ωB97M-V/SMD//B3LYP-D4 predicts that In–O bond rupture by aqueous HCl attack on indium silicate modeled as the [In(OH)3–OSi(OH)3]⁻ cluster (1 M pre-complexed etchant, +3 explicit H2O, new metal-ligand bond forms first) (remark: this method missed its lab check; the change with temperature is unreliable; the metal has fewer neighbors than in many solids, so may react far more easily than its film; the metal may hold too few waters; ωB97M-V's barriers on metals are below measured ones; forms with a further bridge, which can be much lower, were left out) has a Gibbs free energy of activation ΔG‡ at 80 °C for the greatest climb from the reactants or any previously reached minimum of 26.9 kJ/mol and a decadic logarithm of the Eyring–Polanyi rate per bond in s⁻¹ at 80 °C with the pre-formed etchant complex at 1 mol dm⁻³ of 8.9. ωB97M-V/SMD//B3LYP-D4 gives the reaction in water of the H2F3⁻ anion with the silicon nitride model compound Si(OH)F2-NHSiH3 to break the Si–N bond (with 3 extra explicit water molecules and 1 M etchant, via an associative route) (remark: this method missed its lab check; the change with temperature is unreliable; ωB97M-V's Si-N barriers are far below those from measured etch rates) a Gibbs free energy of activation ΔG‡ at 80 °C for the greatest climb from the reactants or any previously reached minimum of 35.1 kJ/mol and a log10 of the Eyring rate constant per bond (s⁻¹) at 80 °C and 1 M etchant of 7.7. ωB97M-V/SMD//B3LYP-D4 predicts that the reaction GeH2(GeH3)-GeH3 + H2O (Ge-Ge cleavage, aqueous, Ge cluster model) (neat H₂O, direct path not via an adduct, 4 added explicit H₂O) (remark: this method missed its lab check; the change with temperature is unreliable; ωB97M-V's barriers for Ge and SiGe are far above those from measured etch rates) has a Gibbs free energy of activation ΔG‡ at 80 °C for the greatest climb from the reactants or any previously reached minimum of 181.5 kJ/mol, a log10(k_Eyring/s⁻¹) per bond at 80 °C in pure water of -14.0, a Gibbs free energy of activation ΔG‡ at 160 °C for the greatest climb from the reactants or any previously reached minimum of 195.7 kJ/mol and a log10(k_Eyring/s⁻¹) per bond at 160 °C in pure water of -10.6. ωB97M-V/SMD//B3LYP-D4 predicts that the cleavage of the Si–N bond of the silicon nitride cluster model SiF3-NHSi(NH2)3 by H3PO4 in aqueous solution (with 3 extra explicit water molecules and 1 M etchant, via an associative route) (remark: this method missed its lab check; the change with temperature is unreliable; ωB97M-V's Si-N barriers are far below those from measured etch rates) has a Gibbs free energy of activation ΔG‡ at 80 °C for the greatest climb from the reactants or any previously reached minimum of 36.9 kJ/mol, a log10 of the Eyring rate constant per bond (s⁻¹) at 80 °C and 1 M etchant of 7.4, a Gibbs free energy of activation ΔG‡ at 160 °C for the greatest climb from the reactants or any previously reached minimum of 39.9 kJ/mol and a log10 of the Eyring rate constant per bond (s⁻¹) at 160 °C and 1 M etchant of 8.1. ωB97M-V/SMD//B3LYP-D4 predicts that NH3-promoted hydrolytic Si-H bond rupture in the SiH2(GeH3)-H cluster of SiGe in water (with 3 extra explicit water molecules and 1 M etchant, via an associative route) (remark: this method missed its lab check; the change with temperature is unreliable) has a Gibbs free energy of activation ΔG‡ at 80 °C for the greatest climb from the reactants or any previously reached minimum of 107.6 kJ/mol and a log10 of the Eyring rate constant per bond (s⁻¹) at 80 °C and 1 M etchant of -3.0. ωB97M-V/SMD//B3LYP-D4 predicts that Cl2 oxidation of the Si-Si bond in SiH3-SiH3, a cluster model of silicon, in water (single-step oxidation in 1 M etchant, 3 extra water molecules treated explicitly) (remark: this method missed its lab check; the change with temperature is unreliable) has a Gibbs free energy of activation ΔG‡ at 80 °C for the greatest climb from the reactants or any previously reached minimum of 107.5 kJ/mol and a log10 of the Eyring rate constant per bond (s⁻¹) at 80 °C and 1 M etchant of -3.0. ωB97M-V/SMD//B3LYP-D4 gives Si-O scission by OH⁻(aq) in SiF3-OAl(OH)2(H2O) (Al silicate cluster) (with 3 extra explicit water molecules and 1 M etchant, via an associative route) (remark: this method missed its lab check; the change with temperature is unreliable; rough, as its top isn't a saddle; the metal has fewer neighbors than in many solids, so may react far more easily than its film; the metal may hold too few waters; forms with a further bridge, which can be much lower, were left out) a Gibbs free energy of activation ΔG‡ at 80 °C for the greatest climb from the reactants or any previously reached minimum of 35.4 kJ/mol and a log10 of the Eyring rate constant per bond (s⁻¹) at 80 °C and 1 M etchant of 7.6. ωB97M-V/SMD//B3LYP-D4 predicts that the aqueous cleavage of the Si-O bond of Si(OSiH3)3-OH (a cluster model of SiO2) by water (helped by NH3) (3 further explicit waters, etchant at 1 mol/L, associative path) (remark: this method missed its lab check; the change with temperature is unreliable) has a Gibbs free energy of activation ΔG‡ at 80 °C for the greatest climb from the reactants or any previously reached minimum of 70.3 kJ/mol and a log10 of the Eyring rate constant per bond (s⁻¹) at 80 °C and 1 M etchant of 2.5. ωB97M-V/SMD//B3LYP-D4 gives H3PO4-promoted Si–N bond cleavage by H2O in aqueous solution at a SiH-NH corner of the silicon nitride model cage Si4(NH)6 (H on the other corners) (with 3 extra explicit water molecules and 1 M etchant, via an associative route) (remark: this method missed its lab check; the change with temperature is unreliable; rough, as its top isn't a saddle; ωB97M-V's Si-N barriers are far below those from measured etch rates) a Gibbs free energy of activation ΔG‡ at 80 °C for the greatest climb from the reactants or any previously reached minimum of 19.1 kJ/mol. ωB97M-V/SMD//B3LYP-D4 gives Si–Si bond rupture on H₂O attack in aqueous medium (silicon represented by the cluster Si(SiH3)(OH)2–SiH3) (neat H₂O, direct path not via an adduct, 2 added explicit H₂O) (remark: this method missed its lab check; the change with temperature is unreliable; a lower path may exist) a Gibbs free energy of activation ΔG‡ at 80 °C for the greatest climb from the reactants or any previously reached minimum of 104.7 kJ/mol, a log10(k_Eyring/s⁻¹) per bond at 80 °C in pure water of -2.6, a Gibbs free energy of activation ΔG‡ at 160 °C for the greatest climb from the reactants or any previously reached minimum of 117.5 kJ/mol and a log10(k_Eyring/s⁻¹) per bond at 160 °C in pure water of -1.2. ωB97M-V/SMD//B3LYP-D4 predicts that the breaking of the Si-O bond in a cluster model of SiO2, Si(OSiH3)(OH)2-OSiH3, on reaction with H3PO4 in the aqueous phase (no additional explicit H2O molecules, 1 mol/L etchant, associative route) (remark: this method missed its lab check; the change with temperature is unreliable) has a Gibbs free energy of activation ΔG‡ at 80 °C for the greatest climb from the reactants or any previously reached minimum of 90.0 kJ/mol, a log10 of the Eyring rate constant per bond (s⁻¹) at 80 °C and 1 M etchant of -0.4, a Gibbs free energy of activation ΔG‡ at 160 °C for the greatest climb from the reactants or any previously reached minimum of 106.6 kJ/mol and a log10 of the Eyring rate constant per bond (s⁻¹) at 160 °C and 1 M etchant of 0.1. ωB97M-V/SMD//B3LYP-D4 gives the aqueous cleavage of the Si-B bond of SiH2(OH)-BH3⁻ (a cluster model of boron-doped silicon) by HF with H3O⁺ (3 extra explicit H2O, [preassociated etchant] = 1 M, direct route, no adduct) (remark: this method missed its lab check; the change with temperature is unreliable) a Gibbs free energy of activation ΔG‡ at 80 °C for the greatest climb from the reactants or any previously reached minimum of 75.4 kJ/mol and a decadic logarithm of the Eyring–Polanyi rate per bond in s⁻¹ at 80 °C with the pre-formed etchant complex at 1 mol dm⁻³ of 1.7. ωB97M-V/SMD//B3LYP-D4 predicts that In–P oxidation by H2O2(aq) in InP modeled as the In(OH)2(H2O)-PH2 cluster (6 extra explicit H2O, [etchant] = 1 M, multistep oxidation pathway) (remark: this method missed its lab check; the change with temperature is unreliable; probably too high, as this functional overestimates saddles with a long O-O bond; the metal has fewer neighbors than in many solids, so may react far more easily than its film; the metal may hold too few waters; ωB97M-V's barriers on metals are below measured ones) has a Gibbs free energy of activation ΔG‡ at 80 °C for the greatest climb from the reactants or any previously reached minimum of 123.4 kJ/mol and a log10 of the Eyring rate constant per bond (s⁻¹) at 80 °C and 1 M etchant of -5.4. ωB97M-V/SMD//B3LYP-D4 predicts that the aqueous cleavage of the Al-O bond of Al(OH)2(H2O)-OAl(OH)2(H2O) (a cluster model of Al2O3) by H2PO4⁻ (3 further explicit waters, etchant at 1 mol/L, a path on which the metal first binds the new group) (remark: this method missed its lab check; the change with temperature is unreliable; the metal has fewer neighbors than in many solids, so may react far more easily than its film; the metal may hold too few waters; ωB97M-V's barriers on metals are below measured ones; forms with a further bridge, which can be much lower, were left out) has a Gibbs free energy of activation ΔG‡ at 80 °C for the greatest climb from the reactants or any previously reached minimum of 33.6 kJ/mol, a log10 of the Eyring rate constant per bond (s⁻¹) at 80 °C and 1 M etchant of 7.9, a Gibbs free energy of activation ΔG‡ at 160 °C for the greatest climb from the reactants or any previously reached minimum of 33.8 kJ/mol and a log10 of the Eyring rate constant per bond (s⁻¹) at 160 °C and 1 M etchant of 8.9. ωB97M-V/SMD//B3LYP-D4 gives Si–N bond cleavage by H3PO4 together with H3O⁺ in the silicon nitride cluster model Si(NHSiH3)2(NH2)-NH2 in aqueous solution (explicit solvation by 3 extra waters, 1 molar etchant in preassociated form, associative channel) (remark: this method missed its lab check; the change with temperature is unreliable; ωB97M-V's Si-N barriers are far below those from measured etch rates) a Gibbs free energy of activation ΔG‡ at 80 °C for the greatest climb from the reactants or any previously reached minimum of 23.8 kJ/mol, a decadic logarithm of the Eyring–Polanyi rate per bond in s⁻¹ at 80 °C with the pre-formed etchant complex at 1 mol dm⁻³ of 9.3, a Gibbs free energy of activation ΔG‡ at 160 °C for the greatest climb from the reactants or any previously reached minimum of 22.4 kJ/mol and a decadic logarithm of the Eyring–Polanyi rate per bond in s⁻¹ at 160 °C with the pre-formed etchant complex at 1 mol dm⁻³ of 10.3. ωB97M-V/SMD//B3LYP-D4 gives the aqueous cleavage of the Si-N bond of Si(NH2)2(OH)-NHSiH3 (a cluster model of silicon nitride) by OH⁻ (2 further explicit waters, etchant at 1 mol/L, associative path) (remark: this method missed its lab check; the change with temperature is unreliable; ωB97M-V's Si-N barriers are far below those from measured etch rates) a Gibbs free energy of activation ΔG‡ at 80 °C for the greatest climb from the reactants or any previously reached minimum of 67.3 kJ/mol and a log10 of the Eyring rate constant per bond (s⁻¹) at 80 °C and 1 M etchant of 2.9.